Simulation summary

SnCuCaF (P4/nmm, No. 129)
functional: DFT (r2SCAN)
formation energy: -1.70 eV per atom

NiHPO4·3H2O (P1, No. 1)
functional: constrained RPA (on PBEsol's bands without spin)
repulsion U in the frontier d bands by constrained RPA: 4.8 eV
Hund's coupling J in the frontier d bands by constrained RPA: 0.60 eV
ratio U/W of the frontier d bands by constrained RPA: 10.53
ratio of the cost of moving an electron between two ions to its orbitals' spread by hopping: 9.57

V4TaP5 (P-6m2, No. 187)
functional: DFT (r2SCAN)
shear modulus: 117 GPa
Young's modulus: 290 GPa

KRh2Te2 (I4/mmm)
functional: DFT (r2SCAN)
volume: 25.2 Å³ per atom

CoF2 (P-3m1, No. 164)
functional: r2SCAN+U
formation energy: -2.31 eV per atom
measured: CoF2 (P42/mnm): formation enthalpy = -157 kcal/mol (298 K)

La2Rh2Bi (P63/mmc)
functional: DFT (r2SCAN)
largest atomic moment: 0.30 μB
magnetisation: 0.07 T
size of the spin polarisation at Fermi level: 61 %
lead of parallel spins over the best other order: 3.7 meV per magnetic atom

Fe2Cl3 (Cm, No. 8)
functional: r2SCAN+U+rVV10
formation energy: -0.81 eV per atom

TiBeN2 (Pnma, No. 62)
functional: r2SCANh
computed least direct gap: 2.29 eV
density: 3.98 g/cm³

BeLi2H4 (R-3, No. 148)
functional: G0W0 from r2SCAN
computed excess of the least direct gap over the band gap by G0W0, before the exciton: 0.08 eV

IrRhEu (Imma, No. 74)
functional: DFT (r2SCAN)
magnetic moment: 2.07 μB per atom

In3TlTe6 (Cm, No. 8)
functional: hybrid DFT (HSE06)
computed least direct gap: 1.25 eV

Li3Sc2V2C (R-3m)
functional: DFT-PBEsol
formation energy: -0.10 eV per atom

Ba2SeI2 (R-3m)
functional: r2SCAN+rVV10
computed band gap of a free layer: 3.29 eV

Fe2AgOF5 (Amm2, No. 38)
functional: r2SCAN+U
density: 4.71 g/cm³

yavapaiite-type BaSnP2O8
functional: DFT-PBE
formation energy: -2.35 eV per atom

Tl2SiAs2 (Ibam, No. 72)
functional: r2SCAN+rVV10
density: 7.25 g/cm³
energy above competing phases: 55 meV/atom
cohesive energy: 3.14 eV/atom
states at Fermi level: 0.16 per eV per atom

SnScNaF6 (C2/c, No. 15)
functional: DFT (r2SCAN)
volume: 15.6 Å³ per atom

CuP2 (P2_1/c, No. 14)
functional: hybrid DFT (HSE06)
magnetic moment: 0.00 μB per atom

LiPO2F2 (C2/m, No. 12)
functional: rev-vdW-DF2
computed band gap: 5.57 eV

AcAlF6 (R-3m)
functional: hybrid DFT (HSE06)
formation energy: -4.06 eV per atom

BeCo2SrSi (P4/nmm, No. 129)
functional: DFT (r2SCAN)
magnetic moment: 0.00 μB per atom

AlLuSe3 (Cmc2_1, No. 36)
functional: r2SCAN+rVV10
magnetic moment: 0.00 μB per atom

MnCaSi (Pnma, No. 62)
functional: DFT (r2SCAN)
magnetic moment: 0.00 μB per atom

LuHS (P-6m2, No. 187)
functional: DFT (r2SCAN)
density: 8.23 g/cm³
cohesive energy: 4.91 eV/atom